Calculated properties

Within DFT (LDA), the strontium tantalum oxide SrTa2O6 (space group C2/m) is found to have a relative energy E_rel (reference: P4/mmm structure) of 69.23 meV atom⁻¹.

intermetallic AgAl7 (space group P4/mmm) was studied in EAM (force field), where its VRH shear modulus G equals 26.32 GPa, its Young's modulus E in the Hill approximation equals 71.69 GPa, its c11 equals 114.1 GPa, its c12 equals 72.00 GPa, its c13 equals 72.56 GPa and its c33 equals 116.2 GPa.

Within DFT-HSE06, Ba4SeSH4 (space group Cmmm) is found to have a calculated bandgap of 3.12 eV.

Within DFT (LDA), SnSi5 (space group I-4m2) is found to have a calculated bandgap of 0.21 eV.

Y2CuZnAs2O2 (space group P-4m2) was studied in DFT-HSE06, where its calculated bandgap equals 0.00 eV.

CaMgW2O8 (space group I-4) was studied in PET-OMat-S (machine-learned potential), where its volume per atom equals 12.5 Å^3/atom.

Within DFT-PBEsol, Ta2Ru (space group P-3m1) is found to have a phonon-limited in-plane resistivity ρ_ab at 300 K of 13.48 μΩ cm, a 300 K lattice-scattering resistivity along c of 11.86 μΩ cm, a λ_ep of 0.302 and an average distance an electron travels between collisions at 300 K of 12.66 nm.

Within MACE-MPA-0 (machine-learned potential), CsK2OI (space group P4/mmm) is found to have a volume per atom of 35.4 Å^3/atom.

ordered W0.25Mo0.75N (space group Pmm2) was studied in DFT-r2SCAN, where its unit-cell edge length a equals 2.858 Å, its lattice parameter b equals 5.711 Å, its c lattice constant equals 4.959 Å, its density ρ equals 10.83 g cm⁻³ and its average nearest-neighbor distance equals 2.162 Å.

intermetallic RhPdZnAl (space group P4mm) (pressurized to 6 GPa) was studied in MACE-MPA-0 (machine-learned potential), where its volume per atom equals 13.5 Å^3/atom.

intermetallic TiNi3Zn2 (space group P4/mmm) was studied in DFT-PBEsol, where its lowest zone-centre optic mode frequency (negative when imaginary) equals 109.0 cm^-1, its phonon-limited in-plane resistivity ρ_ab at 300 K equals 22.95 μΩ cm, its 300 K lattice-scattering resistivity along c equals 17.95 μΩ cm, its λ_ep equals 0.425 and its average distance an electron travels between collisions at 300 K equals 5.908 nm.

Within r²SCANh, cubic HfO2 (space group Fm-3m) is found to have a calculated bandgap of 5.17 eV. When HfO2 (monoclinic, P21/c) is measured, the band gap is 6.0 eV (approximate).

Within WC, zincblende MgSe ((001)-plane biaxial strain: +1.2%) is found to have a volume per atom of 26.9 Å^3/atom.

the vanadium selenide VSe2 (space group R3m) was studied in PBEsol+SOC, where its electronic DOS in a window of about ±0.2 eV centered on the Fermi energy equals 0.446 states/eV per atom, its highest spin moment of any atom equals 0.862 μB and its largest single-atom μ_orb (magnitude) equals 0.002 μB.

Within SOGGA, the radium nickel bromide RaNiBr6 (space group R-3m) is found to have a calculated bandgap of 0.00 eV.

the ruthenium aluminum silicide Ru2AlSi (space group Fm-3m) (uniaxial strain ε = +1% along [110]) was studied in DFT-r2SCAN, where its lowest zone-centre optic mode frequency (negative when imaginary) equals 199.0 cm^-1.

Sr2Cr3As2O2 (space group I-4m2) (pressurized to 8 GPa) was studied in PBEsol+DMFT, where its largest persistent d-electron local moment in the paramagnet equals 3.435 μB and its largest instantaneous d-shell moment m_inst equals 3.666 μB.

Within DFT-HSE06, Ga3AlP2Sb2 (space group Cmm2) (cell parameters taken from Ga3AlP2As2) is found to have a calculated bandgap of 0.98 eV.

Within DFT-PBEsol, Cd5HgS5Se (space group P3m1) is found to have a bulk modulus B of 59 GPa.

Within PET-MAD-S 1.6 (machine-learned potential), B4PAs2Sb (space group Pmm2) is found to have an enthalpy of formation of -0.05 eV atom⁻¹.

Within DFT-PBEsol, LiCa2PO (space group P4/mmm) is found to have a Debye temperature from elastic constants of 594.5 K.

alpha-Bi2O3 (space group P21/c) was studied in DFT-r2SCAN, where its lowest zone-centre optic mode frequency (negative when imaginary) equals 37.73 cm^-1, its ⟨ε_∞⟩ equals 5.918 and its long-wavelength index of refraction (isotropic average) equals 2.433. When it is measured, the refractive index is 2.45 (at 589 nm).

Ti3PtS4Se2Te2 (space group P1) was studied in r²SCAN+D3(BJ), where its lowest zone-centre optic mode frequency (negative when imaginary) equals 55.57 cm^-1.

the indium gallium aluminum antimonide InGaAl2Sb4 (space group P-4m2) (pressurized to 1 GPa) was studied in DFT-r2SCAN (remark: without LO-TO splitting), where its highest Γ-point phonon frequency equals 336 cm^-1.

Within PET-OMat-S (machine-learned potential), CsRb2InBrCl3 (space group Pm) is found to have an enthalpy of formation of -1.75 eV atom⁻¹.

Within DFT-PBEsol, FrCsAgScCl6 (space group F-43m) is found to have a c44 of 12.00 GPa, a ν (Hill average) of 0.341, an isotropic aggregate V_P of 3.310 km s⁻¹, a polycrystalline transverse sound velocity of 1.626 km s⁻¹ and a Debye temperature from elastic constants of 179.7 K.

Sc2CF2 (space group P-3m1) was studied in DFT-HSE06, where its calculated bandgap equals 1.88 eV.

Ga2SnS (space group I-42d) was studied in DFT (LDA), where its VRH shear modulus G equals 29.34 GPa, its Young's modulus E in the Hill approximation equals 75.10 GPa, its c11 equals 80.98 GPa, its c12 equals 47.93 GPa, its c13 equals 42.67 GPa and its c33 equals 83.50 GPa.

Within mBEEF, the rubidium potassium thallium chloride RbKTl2Cl4 (space group P2/m) is found to have a volume per atom of 34.8 Å^3/atom.

Within BEEF-vdW, intermetallic Zn3TiRh4 (space group P4/mmm) is found to have an enthalpy of formation of -0.61 eV atom⁻¹.

Within r²SCAN+SOC, intermetallic Ti5Ru (space group P4/mmm) is found to have an electronic DOS in a window of about ±0.2 eV centered on the Fermi energy of 1.261 states/eV per atom.

Within DFT-r2SCAN, Ca4Pt2FeNiN2 (space group I4/mmm) ((001)-plane biaxial strain: +1.6%) is found to have an electronic DOS in a window of about ±0.2 eV centered on the Fermi energy of 0.245 states/eV per atom, a spin polarisation in the vicinity of the Fermi level of 58.98 %, a highest spin moment of any atom of 2.202 μB, an energy difference ΔE with respect to the unstrained lattice of 4.542 meV atom⁻¹ and an avg. in-plane stress (+ = tension) of 2.527 GPa.